Crystal	Symmetry	System	Method	Remark	Result
Mo(110), with half a layer of O in threefold hollows (2×1)	-	one impact of a neutral 50 eV Ar atom, incident at 30° from the normal, on a line that passes 0.18 Å from Mo at the top and 1.82 Å from O 1.1 Å above the top, slab at 0 K, depths below the host's highest atom, negative above it	r²SCAN molecular dynamics	one trajectory, not a mean	PE gain (t = 113.6 fs) 25.01 eV; PE gain (t = 533.6 fs) 8.05 eV
A-La2O3	-	Fe_La, charge +3, spin 2, about C1 symmetry, nucleus: O with 5 La at 2.61 to 2.81 Å and 4 O at 2.87 to 2.95 Å, 3.43 Å from the atom with the most spin	r²SCAN on HSE06 geometries	this charge is never the stable one; a lower, rearranged state exists	¹⁷O NQCC -14.7 MHz; Voronoi spin population of the atom 0.841 electrons
diamond-cubic Ge	Fd-3m	Bi on Ge's site next to N on Ge's site, at the measured lattice, charge 0, C3v symmetry	RPBE	-	average N–Ge bond length (3 bonds of the defect N, 64-site supercell, single k-point) 1.980 Å
aqueous oxalic acid attack breaking the Ge-O bond of Ge(OH)3-OGe(OH)3 (GeO2 cluster model)	-	3 further explicit waters, etchant at 1 mol/L, associative path	PBE0-D3(BJ)/SMD//B3LYP-D4	this method missed its lab check	activation free energy at 25 °C (largest rise from the reactants or any earlier minimum) 49.3 kJ/mol; log10(k_Eyring/s⁻¹) per bond at 25 °C with 1 mol/L etchant 4.2
t-HfO2	-	Ir_Hf	r²SCAN with HSE06 band edges	-	zero-phonon energy for electron capture at a centre of charge 0 3.26 eV; structural relaxation energy after a defect of charge 0 captures an electron 0.91 eV; mean energy of the phonons coupled to electron capture by a center of charge 0 71 meV; classical nonradiative multiphonon (NMP) barrier for electron capture in charge state 0 1.51 eV; 300 K emission peak width (FWHM) for capture of a CBM electron by the 0 charge state 0.64 eV
gas-phase insertion MoCp2Cl2 + SiH2 → Mo(SiH2Cl)Cp2Cl	-	-	transition-state theory with Eckart tunneling on ωB97M-V//ωB97X-D3(BJ)	this method missed its lab check on rates; spin-contaminated; overstated, as the saddle lies below the reactants; may be far slower at low pressure	log10 P_rxn (per collision, T = 100 °C, high-pressure limit) -2.5; log10 P_rxn (per collision, T = 200 °C, high-pressure limit) -3.1; log10 P_rxn (per collision, T = 300 °C, high-pressure limit) -3.5; log10 P_rxn (per collision, T = 400 °C, high-pressure limit) -3.8
corundum (Al2O3)	-	H_i-Zn_Al complex, charge -1, spin 1/2, about C3 symmetry, nucleus: O with 4 Al at 1.82 to 2.03 Å, 4.27 Å from the atom with the most spin, mean of 3 alike	PBEsol on HSE06 geometries	this charge is never the stable one	¹⁷O hyperfine coupling (Axx + Ayy + Azz)/3 -2.94 MHz; A_dip(¹⁷O) (A∥ = A_iso + 2A_dip) -0.55 MHz; ¹⁷O NQCC 2.07 MHz; Voronoi spin population of the atom 0.003 electrons
the reaction BF3* → BF2* + F* on Pt(111)	-	-	optB88-vdW//rev-vdW-DF2	not checked against measurements	reaction energy for separately adsorbed reactants and products 1.30 eV
HfSiO4	I41/amd	F on O's site next to a vacancy of Hf, charge 0, spin 1/2, about C1 symmetry, nucleus: Hf with 8 O at 1.97 to 2.39 Å, 2.39 Å from the atom with the most spin	r²SCAN on HSE06 geometries	this charge is never the stable one; the isotropic part lacks core polarization	A_iso(¹⁷⁷Hf) -11.0 MHz; ¹⁷⁷Hf dipolar HFC A_dip (A∥ = A_iso + 2A_dip) -0.49 MHz
P21/c Hf0.5Zr0.5O2 co-doped with 3.12% La on the cation sublattice and 1.56% H on the anion sublattice	-	stress-free, one quasi-random Zr16Hf15LaO63H cell	DFT (LDA)	not checked against measurements	minimum pseudocubic lattice parameter 5.086 Å; second-longest pseudocubic lattice parameter 5.173 Å; longest pseudocubic lattice constant 5.236 Å
bare Cu(110) substrate	-	ordered monolayer of the amine C6H7N (R-NH2 → RNH2*, R = phenyl), 3.19 molecules per nm², 2 per cell	BEEF-vdW on rev-vdW-DF2 geometries	not checked against measurements	work function of the surface without the monolayer 4.66 eV
germanium vacancy (V_Ge) near the interface of SiO2 with (001)-oriented Si0.75Ge0.25 biaxially strained to match silicon	-	2.1 Å into the Si0.75Ge0.25 from interface 1, at a site bonded to 1 Ge + 3 Si	HISS	one site in one model; one charge is only metastable; the defect moves or rebonds away from this site; includes a wider rearrangement of the stack; its rebonding leaves an atom further out short of a bond; the same calculation in HSE06 missed its lab check	(-1/-2) charge transition level above the VBM of Si0.75Ge0.25 1.60 eV
amorphous indium gallium zinc oxide with an atomic ratio of In:Ga:Zn = 1:4:1	-	O atom (neighbours Ga at 1.85 Å (which has 4 O), Ga at 1.88 Å (4 O), Ga at 1.89 Å (4 O); 2.5 Å from the defect) at an O vacancy holding one H (charge +1; as H on metal; the missing O was bonded to 3 Ga; nearest metals Ga at 1.8 Å, Ga at 2.0 Å, Ga at 2.5 Å, Ga at 3.4 Å and In at 3.6 Å)	DFT-r2SCAN	such values missed their lab check; a learned potential made the glass	oxygen-17 quadrupolar coupling C_Q 5.31 MHz; electric-field-gradient (EFG) asymmetry η 0.27
aqueous conversion of [Y(SO4)(OH)(H2O)6] (dodecahedral, singlet, ligand bound by 1 sulfuryl O) to [Y(SO4)(OH)(H2O)4] (pentagonal bipyramidal, singlet, ligand bound by 2 sulfuryl O)	-	balanced by liquid water; ligand, in any protonation state: sulfate	ωB97M-V/SMD//B3LYP-D4 with no outer waters	not checked against measurements	standard ΔG at 25 °C -1.1 kJ/mol
Ti	P63/mmc	interstitial Ar, most stable site, Ar next to 6 Ti	DFT-r2SCAN	-	Ar Bader charge -0.77 e; Ar Bader volume 15.0 Å³
GaN(0001) partially F-terminated, 3 F to every 4 top-layer Ga	-	recoil ejection of F from the surface, kick along the outward normal to the F atom, which has 2 F-Ga bonds to the surface and lies 0.50 Å below the highest atom, 1.05 nm² cell at 0 K, one trajectory after a recoil of 6.17 eV	r²SCAN molecular dynamics	-	maximum attractive force on the departing F atom 3.00 eV/Å; height of the F atom above its initial position when the force peaks 0.89 Å; outgoing angle θ_out measured from the normal as the F gets clear of the surface 7 degrees; lateral kinetic energy of the F atom as it clears the surface 0.01 eV; instantaneous kinetic energy of the substrate atoms as the F breaks clear 0.25 eV; Δr_max of the slab atoms as the ejected F comes clear 0.15 Å
ordered Sc0.125Al0.875N	#8	Mn_Al, an ordered alloy, on the 2a site with 4 N neighbours at a mean 1.91 Å	DD-RSH-CAM	this method missed its lab check on levels	300 K emission peak width (FWHM) for capture of a CBM electron by the 0 charge state 0.68 eV
ordered Mg0.5Zn0.5O	#26	Cu_i, an ordered alloy, with the pure elements as reservoirs	DFT-HSE06	a lower state may be missing; not checked against measurements	formation energy with the Fermi level at midgap 2.16 eV; equilibrium charge state for a mid-gap Fermi level 1 e; formation energy at the VBM for charge state +2 -0.77 eV; formation energy at the VBM for charge state +1 0.23 eV
co-substituted orthorhombic ZrO2 (space group Pbcn, No. 60) with 6.25% Y occupancy of the cation sites and 3.12% Cl occupancy of the anion sites	-	stress-free, one quasi-random Zr30Y2O62Cl2 cell	DFT-r2SCAN	not checked against measurements	minimum pseudocubic lattice parameter 5.047 Å; second-longest pseudocubic lattice parameter 5.274 Å; longest pseudocubic lattice constant 5.746 Å
hydroxylated anatase TiO2(001) with 4.7×10¹⁴ cm⁻² terminal OH groups	-	reaction O-Ti(NMe2)3* → O-TiH(NMe2)2* + MeN=CH2 (β-hydride elimination; following O-H* + Ti(NMe2)4 → O-Ti(NMe2)3* + HNMe2; the grafted Ti is bonded to one O of the surface), 1.28 nm² cell	transition-state theory on RPBE//r²SCAN+rVV10	not checked against measurements; the saddle may be that of another motion; the starting surface has a lower form	log10 of k in 1/s for the activated step at a temperature of 100 °C -15.6; log10 of k in 1/s for the activated step at a temperature of 200 °C -9.5; log10 of k in 1/s for the activated step at a temperature of 300 °C -5.6; log10 of k in 1/s for the activated step at a temperature of 400 °C -2.8
reaction Al(EtCp)* → Al* + (EtCp)* on Al/Ru-terminated RuAl(110)	-	-	optB88-vdW//rev-vdW-DF2	this method puts whole depositions too far uphill	reaction energy for separately adsorbed reactants and products -0.12 eV
bilayer heterojunction with a SnS2 top layer and a polar CuGaP2Se6 bottom layer	-	√3×√3 on 1×1 cells, rotated by 30°, the polar layer strained to fit, as the polar layer's dipole switches from away from SnS2 to toward it	r²SCAN+rVV10	not checked against measurements	ΔE per unit area -1.31 meV/Å²; change in the electrostatic potential step ΔV (vacuum above minus vacuum below) 0.640 V; shift of the SnS2 conduction band minimum relative to that of the polar layer -0.250 eV; Δ[⟨φ⟩(SnS2 atoms) − ⟨φ⟩(polar-layer atoms)] 0.290 V
2H-MoTe2 (P63/mmc) doped on the Te site to Se/(Se + Te) = 6.25% (1.6×10²¹ cm⁻³)	-	bulk layered crystal, periodic array of neutral dopants, at the undoped r2SCAN+rVV10 lattice, no spin-orbit coupling	LAK on r²SCAN+rVV10 geometries	not checked against measurements	doping-induced valence band edge shift (aligned at the host cores) 0.023 eV; remaining spectral weight at the top of the valence band 98 %; VBM weight on Se 2.3 %; doping-induced conduction band edge shift (aligned at the host cores) 0.008 eV; CBM spectral weight 88 %; Se-projected weight of the conduction-band edge 1.1 %
β-ZrF4(-111)	-	reaction Zr* + 4 F* + 3 H2(g) → Zr vacancy + ZrH3F(g) + 3 HF(g) at a top Zr atom (originally bonded to 6 F), 1.80 nm² cell	ωB97M-V//r²SCAN+rVV10	r2SCAN+rVV10 missed its lab check on which materials etch	net reaction energy per atom removed 9.46 eV
zinc-blende GaAs	F-43m	vanadium (V, which isn't a vacancy) on Ga's site, charge 0, spin 1, about Td symmetry, nucleus: As with 4 Ga at 2.45 to 2.46 Å, 6.18 Å from the atom with the most spin, mean of 12 alike	DD-PBE0 on HSE06 geometries	the isotropic part lacks core polarization	⁷⁵As isotropic hyperfine coupling constant a_iso -0.19 MHz; ⁷⁵As anisotropic hyperfine constant b (A∥ = a + 2b) -0.57 MHz
reaction Ti(CH3CH(CH3)O)* → Ti(CH3C(CH3)O)* + H* on Si/Ti-terminated C54-TiSi2(131) (axes a < b < c)	-	-	harmonic transition-state theory on RPBE//rev-vdW-DF2	-	log10 of the forward rate coefficient in s⁻¹ at 200 °C 1.4; log10 of the forward rate coefficient in s⁻¹ at 300 °C 3.4; log10 of the forward rate coefficient in s⁻¹ at 400 °C 4.8; log10 of the reverse rate constant in s⁻¹ at 300 °C, per site at unit coverages 5.4
regular Si atom (as a self-trapping site) near the interface of amorphous SiO2 on amorphous InGaZnO4	-	0.4 Å into the amorphous SiO2 from interface 2, at a site bonded to 4 O	HISS	one site in one model; shallow levels aren't counted	q for E_VBM ≤ EF ≤ E_CBM in a-InGaZnO4 0.00 e
the reaction WBr5(g) + 5/2 CH3CH2OH(g) → W(s) + 5/2 CH3CHO(g) + 5 HBr(g)	-	-	optB88-vdW//rev-vdW-DF2	this method missed its lab check, putting depositions too far uphill	electronic contribution to the reaction energy 3.40 eV; reaction Gibbs energy at 200 °C with all gaseous species at partial pressures of 1 bar 0.01 eV; reaction Gibbs energy at 300 °C with all gaseous species at partial pressures of 1 bar -0.54 eV; reaction Gibbs energy at 400 °C with all gaseous species at partial pressures of 1 bar -1.10 eV
beta-Ga2O3	#12	Zn_Ga-F_O complex, charge +1, spin 1/2, on the Ga site with 4 O at a mean 1.84 Å and the O site with 3 Ga at a mean 1.91 Å, about C1 symmetry, nucleus: Ga with 4 O at 1.82 to 1.88 Å, 3.28 Å from the atom with the most spin	DFT-HSE06	the isotropic part lacks core polarization	isotropic hf interaction constant a of ⁶⁹Ga -31.7 MHz; ⁶⁹Ga anisotropic hyperfine parameter b (A∥ = a + 2b) 0.48 MHz
ordered Hf0.5Zr0.5O2	#7	S_O, on the O site with 2 Hf + 1 Zr neighbours at a mean 2.11 Å, net spin 0 μB at charge +4 and 1 μB at charge +3, in a metastable form at charge +4	HISS	it has rearranged away from the named sites; one charge is never the lowest (negative U); the host also self-traps holes; such values missed their lab check	vertical optical transition energy for hole ionization at q = +4 4.40 eV
added fluorine atom in amorphous Ta4N	-	in one cell, at the highest saddle of the easiest endless path, with nearby atoms Ta 2.15, Ta 2.17, Ta 2.23, Ta 2.30 Å away, without zero-point energy	PBEsol on rescaled r²SCAN geometries	not checked against measurements; for H in metallic glasses such barriers are mostly above the measured ones; a learned potential made the glass	permeation activation energy EP per atom with respect to F2 gas -1.06 eV
atomic Al adsorbed on Al-terminated D023-ZrAl3(110)	-	-	RPBE//rev-vdW-DF2	the same calculation in rev-vdW-DF2 missed its lab check	formation energy, Al(s) reference 0.00 eV